When SrCa2F6 (P-3m1) (-3.6% biaxial strain in the (0001) plane, other dimensions held) is calculated with GGA-PBEsol (remark: without LO-TO splitting), the ω_max(Γ) is 418 cm^-1.
When Mg2ZnO3 (P-3m1) (-0.5% uniaxial strain along [0001]) is calculated with PET-OMat-S (machine-learned potential), the strain-induced change in total energy is 0.226 meV/atom and the uniaxial stress (tension positive) is -1.438 GPa.
When titanium orthosilicate (Cmmm) is calculated with WC, the direction-averaged hole mass m_h (harmonic mean) is 1.729 m_e.
We ran revPBE+D3(BJ) on 1T-stannic selenide (P-3m1) (+1.5% uniaxial strain along [11-20]) and found that its strain-induced change in total energy is 1.538 meV/atom and its uniaxial stress (tension positive) is 1.310 GPa.
We ran GFN1-xTB (tight binding) on B2NAs (Amm2) (remark: doubtful: it relaxed to a cell whose proportions differ from the given one's by over 8%) and found that its volume is 11.6 A^3/atom.
We ran r²SCAN on SrPbNd4O8 (Amm2) and found that its maximum site-projected spin moment is 2.903 μ_B.
When In2PSb (P4/mmm) is calculated with WC, the calculated band gap E_g is 0.00 eV.
We ran PBE+D3(BJ) on AgBiSCl2 (Cmcm) and found that its formation energy from the elements is -0.73 eV per atom.
We ran SevenNet-l3i5 (machine-learned potential) on rubidium nickel trichloride (P63/mmc) (-0.75% biaxial strain in the (0001) plane) (remark: without LO-TO splitting) and found that its ω_max(Γ) is 281 cm^-1.
We ran GGA-PBE on cubic zirconium(IV) oxide (remark: without LO-TO splitting) and found that its ω_max(Γ) is 550 cm^-1. In experiments on ZrO2 (monoclinic, P21/c), the highest zone-centre phonon is 757 cm⁻¹ (highest Raman-active mode, Raman spectroscopy).
When In3Se2S (Cm) is calculated with PBE+D3(BJ), the electron effective mass m* is 0.09 m_e.
When HfZr2VSe8 (Amm2) is calculated with GGA-PBEsol, the calculated band gap E_g is 0.00 eV.